Simulation summary

Q: What does ωB97X-D3(BJ) give for the gas-phase protonolysis TS for W(NH2)2Br3 + NH3 → W(NH2)3Br2 + HBr (reaction path with 2S+1 = 2)?
A: The W···Br separation in the bond undergoing cleavage is 3.88 Å, the Mayer bond order of the breaking W–Br bond is 0.08, the H···N separation in the bond undergoing cleavage is 1.46 Å, the Mayer bond order of the breaking H–N bond is 0.27, the incipient W–N bond distance is 2.03 Å and the MBO of the forming W–N bond is 0.93.